Within r2SCAN+rVV10//rev-vdW-DF2, θ-CuAl₂(001) slab with Al termination and a NH₂ adsorbate layer (cell cross-section 1.46 nm^2) (remark: not checked against measurements) is found to have an integral formation energy per adsorbate at 0.7 nm⁻², NH₃(g)/H₂(g) references of -1.50 eV, an integral formation energy per adsorbate at 2.7 nm⁻², NH₃(g)/H₂(g) references of -1.33 eV and an integral formation energy per adsorbate at 5.5 nm⁻², NH₃(g)/H₂(g) references of -1.18 eV. the surface step AlH(CH₃)₂F* + IrF₅* → Al(CH₃)₂F* + IrHF₅* on the Al/Ir-terminated (110) face of IrAl was studied in rev-vdW-DF2 (remark: this method missed its lab check; a bond is so stretched that an adsorbate may be little more than its pieces; only an estimate, as no saddle converged; the top lies below the separated reactants or products), where its ΔE‡ from the separately adsorbed reactants equals 0.76 eV. The band of the antisymmetric Si-Cl stretch of Cl bonded to Si (2 modes per cell) at the reacting site after the step O-H* + Si(nPr)Cl3 → O-SiCl3* + C3H8 on hydroxylated (101) face of α-cristobalite SiO₂ with 4.9 OH nm⁻² present as single silanols (supercell cross-section 1.6 nm²) was studied in r2SCAN+rVV10 (remark: not checked against measurements; the product may have lower forms), where its infrared intensity I⊥ (per cell, field perpendicular to the surface plane) equals 1.7 km/mol. Within r2SCAN+rVV10//rev-vdW-DF2, CH₂ on Si-terminated NiSi₂(111) (remark: the same calculation in rev-vdW-DF2 missed its lab check) is found to have a formation energy relative to CH₄(g) and H₂(g) of 1.13 eV. the transition state for diffusion of O into the Ru/Si-terminated CsCl-type RuSi(110) surface (1.4 × 10¹⁴ O atoms/cm², between the preferred subsurface site in the top 2.15 Å and the preferred site 2.15–4.3 Å deep) was studied in rev-vdW-DF2, where its vertical position of O above the clean surface's outermost atoms equals -2.08 Å, its minimum O–Si interatomic distance equals 1.72 Å, its minimum O–Ru interatomic distance equals 2.04 Å and its net charge on oxygen (Bader partitioning) equals -1.51 e. A hydroxyl's O at interstitial H (charge +1) in amorphous indium gallium zinc oxide with an atomic ratio of In:Ga:Zn = 3:2:1 was studied in r2SCAN ΔSCF (remark: a learned potential made the glass; without the cell's charged background, about 0.2 eV higher per unit of positive charge; some sites include a lasting rearrangement of the glass), where its mean shift in O 1s core-electron binding energy (ΔCEBE) across 8 sites, measured from the oxygen average in the defect-free film equals 1.38 eV, its ΔBE(O 1s) relative to the O mean in the defect-free film (min of 8 sites) equals 1.11 eV and its maximum ΔEB(O 1s) over 8 sites, referenced to the mean for O in the defect-free film equals 1.94 eV. Within r2SCAN+rVV10, the Au_6 cluster on a 1T-HfS₂ monolayer (lowest-energy 3D or upright configuration) is found to have a smallest Au-Au separation within the cluster of 2.60 Å, a shortest bond length to surface S of 2.37 Å, a total Bader charge of the cluster of 0.04 e, a Hirshfeld net spin population N↑ − N↓ of the cluster of 0.0 μ_B and a cluster–support adhesion energy, E_adh (gas-phase cluster fixed in the adsorbed geometry as reference, positive for binding) of 2.24 eV. A Si dangling bond (backed by three Si, a model of the Pb1 centre) with added H near the interface of N-containing SiO₂ on Si(001) (in the silicon, 0.6 Å away from interface 2) was studied in HSE06 (remark: one site in one model; shallow levels aren't counted; a lower structure may be missing), where its stable defect charge state q from VBM to CBM of Si equals 0.00 e. the reaction of adsorbed NH₃ with adsorbed F to give adsorbed NH₂ and adsorbed HF on Mo(110) pre-covered with 7.1 F atoms per nm² (cell cross-section 1.12 nm^2) was studied in harmonic transition-state theory on optB88-vdW//rev-vdW-DF2 (remark: the same calculation in rev-vdW-DF2 missed its lab check on clean surfaces' barriers; the layer rearranges into a higher form than its reference, and a lower one may exist), where its log10 k_fwd (s⁻¹ per site, unit coverages) at 200 °C equals 3.0, its log10 k_fwd (s⁻¹ per site, unit coverages) at 300 °C equals 4.8 and its log10 k_fwd (s⁻¹ per site, unit coverages) at 400 °C equals 6.0. Sulfur atoms randomly occupying nitrogen lattice sites in cubic HfN [Fm3̄m, no. 225] (N-site fraction 24%, overall site fraction 12.0/100) was studied in GGA-PBEsol, where its typical S–S NN distance equals 3.12 Å, its typical shortest S–N distance for each S atom equals 3.21 Å, its typical shortest S–Hf distance for each S atom equals 2.43 Å, its typical N–N NN distance equals 3.18 Å, its typical shortest N–Hf distance for each N atom equals 2.19 Å and its typical Hf–Hf NN distance equals 3.02 Å. Within optB88-vdW//rev-vdW-DF2, SiH₃N(C(CH₃)(NCH(CH₃)₂))(CH(CH₃)₂)/CoSi₂(111) (Si-terminated) (remark: the same calculation in rev-vdW-DF2 missed its lab check) is found to have an adsorption energy ΔE_ads (exothermic negative) of -1.10 eV and an energy of formation from CH₄(g), NH₃(g), SiH₄(g) and H₂(g) of 5.26 eV. A barium-on-silicon substitution (BaSi) in 3C-SiC (defect charge +2, spin moment 4 μB, concentration 1·10²⁰ cm⁻³, neglecting scattering by free electrons and holes) was studied in PBEsol (partly with r2SCAN force constants) + T-matrix and Boltzmann transport (remark: the same calculation in r2SCAN missed its lab check on dopants that give free carriers; leaves out scattering by the defect's spin or reorientation), where its average phonon-defect relaxation rate 1/τ at 2 THz, mass mismatch only equals 1.6 ns⁻¹, its average phonon-defect relaxation rate 1/τ at 3 THz, mass mismatch only equals 16 ns⁻¹, its average phonon-defect relaxation rate 1/τ at 4 THz, mass mismatch only equals 170 ns⁻¹, its average phonon-defect relaxation rate 1/τ at 6 THz, mass mismatch only equals 180 ns⁻¹, its average phonon-defect relaxation rate 1/τ at 8 THz, mass mismatch only equals 71 ns⁻¹ and its average phonon-defect relaxation rate 1/τ at 12 THz, mass mismatch only equals 65 ns⁻¹. Pca2₁ Hf₀.₅Zr₀.₅O₂ with 3.12% Ca on cation sites, compensated by vacancies on 1.56% of O sites ((111) thin film, in-plane biaxial strain +1%, one Zr₁₆Hf₁₅CaO₆₃ quasirandom supercell, homogeneous ferroelectric switching with the path passing through the tetragonal polymorph) was studied in r2SCAN+rVV10, where its mean anion displacement between the two polarization states, relative to the cations equals 0.512 Å and its effective charge per anion over the polarisation reversal path equals -1.96 e. Within r²SCAN, the 11 non-hydroxyl O atoms (those within 4 Å of the defect) at interstitial H (charge -1; as a hydroxyl; nearest metals Ga at 2.4 Å, Zn at 2.5 Å, Ga at 2.5 Å, Zn at 2.7 Å and Zn at 2.8 Å) in amorphous InGaZnO4 (cooled at 3 K/ps) (remark: not checked against measurements; a learned potential made the glass; it may ionize in a larger cell; metals trap two of the electrons, and in HSE06 such forms are almost never as stable as charge +1; includes a lasting rearrangement of the glass; without the cell's charged background, about 0.2 eV higher per unit of positive charge) is found to have an average O 1s XPS binding-energy shift (initial-state approximation, referenced to the same atoms without the defect) of -0.14 eV. Within r2SCAN+rVV10, the reaction Si-O + HF → Si-F + H-O of one molecule with one Si-O bond in glassy phosphosilicate network of composition Si₃₂P₄O₇₄ with 0.125 P atoms per Si (single typical site: bond length 1.6 Å, Si under attack with 4 O neighbors, departing O with 2 Si neighbors and a bond angle of 156°) (remark: this method missed its lab check on reaction energies; the glass is a bond-switching model) is found to have a G(products) − G(reactants) at 25 °C with each gas at 1 bar of 0.56 eV, a G(products) − G(reactants) at 400 °C with each gas at 1 bar of 1.12 eV and a G(products) − G(reactants) at 900 °C with each gas at 1 bar of 1.83 eV. Within r2SCAN+rVV10, W adatom on free-standing monolayer 2H-WSe₂ (remark: the same atoms are lower as another defect; such values missed their lab check) is found to have a (+2/+1) thermodynamic transition level above the valence band edge of -0.55 eV, a (+2/+1) thermodynamic transition level below the conduction band edge of 2.25 eV, a Fermi-level position of the +2/+1 charge-state transition, with the vacuum level as zero of -5.89 eV, a (+1/0) thermodynamic transition level above the valence band edge of 0.37 eV, a (+1/0) thermodynamic transition level below the conduction band edge of 1.33 eV and a Fermi-level position of the +1/0 charge-state transition, with the vacuum level as zero of -4.98 eV. [Sr(NH₃)(OH)(H₂O)₅]⁺ dissolved in water (pentagonal bipyramid, spin multiplicity 1) was studied in ωB97M-V/SMD//B3LYP-D4 with no outer waters, where its partial charge on Sr from IAO population analysis equals 1.79 e, its intrinsic atomic orbital charge on the ammonia ligand equals 0.03 e, its sum of IAO atomic charges over the OH ligand equals -0.95 e, its ⟨q_IAO⟩ of the H₂O ligands equals 0.03 e and its IAO partial charge of the most positively charged hydrogen atom equals 0.424 e. Within CCSD(T)//ωB97X-D3(BJ), the dissociation of an isolated WFCl molecule into WF and Cl⁻ upon capture of a free electron (remark: not checked against measurements; includes a large, rough spin-orbit shift; a ground state's spin is unsure) is found to have a thermochemical onset at 0 K of 1.30 eV. Within ωB97M-V//ωB97X-D3(BJ), I atom elimination from RuI₃ upon gas-phase electron capture to leave the RuI₂⁻ anion (remark: not checked against measurements; unsure, as CCSD(T) disagrees) is found to have a thermochemical onset at 0 K of -1.80 eV. Within r2SCAN+rVV10 on rescaled rev-vdW-DF2 geometries, Mg in place of one Mo atom 3.1 Å below the Si-terminated tetragonal MoSi2(112) surface (remark: the same calculation in rev-vdW-DF2 missed its lab check on pure metals; a host atom moved far off its site) is found to have a substitutional energy of Mg at the Mo site (μ_Mg and μ_Mo from the pure solids) of 2.86 eV and a ΔE_seg (this site minus the equivalent site at 5.0 Å depth) of -0.38 eV. the Ge(CF₃) + H⁺ + 2e⁻ channel in the electron ionization of gas-phase GeH(CF₃) was studied in CCSD(T)//ωB97X-D3(BJ) (remark: not checked against measurements), where its thermochemical onset at 0 K equals 16.54 eV. Within rev-vdW-DF2, the reaction Rh(MeCp)(chd)* → Rh(cyclo[CH2CHCHCHCHCH])(MeCp)* + H* on Rh(211) (chd: 1,3-cyclohexadiene) (remark: this method missed its lab check; DFT didn't follow the whole path) is found to have a forward activation barrier from the adsorbed reactant of 0.10 eV and an Ea,app (from the gas-phase reactant) of -3.06 eV. the aqueous cleavage of the Ga-O bond of Ga(OH)2(H2O)-OSn(OH)3 (a cluster model of an oxide of In, Ga, Zn or Sn, such as IGZO or ITO) by acid hydrolysis with H3O⁺ (3 further explicit waters, etchant at 1 mol/L, hydrolysis) was studied in ωB97M-V/SMD//B3LYP-D4 (remark: this method missed its lab check; includes the metal's uptake of water; the metal may hold too few waters; forms with a further bridge, which can be much lower, were left out), where its electronic energy ΔE of the prereaction complex referenced to the free reactants equals -154.1 kJ/mol, its ZPE-uncorrected electronic energy of the Ga–O scission saddle point relative to the separated-reactant limit equals -105.1 kJ/mol and its electronic energy of the product complex relative to the isolated reactants equals -124.8 kJ/mol. Within HSE06, an N dangling bond (backed by two Si) with O in place of the N near the interface of Si3N4 on Si(001) (z = 0.6 Å into amorphous Si₃N₄, with z = 0 at interface 2) (remark: one site in one model; not checked against measurements) is found to have a passivation reaction energy (negative if exothermic) exchanging atoms with O2 molecules and N2 molecules (Fermi level at mid-gap of Si) of -3.90 eV.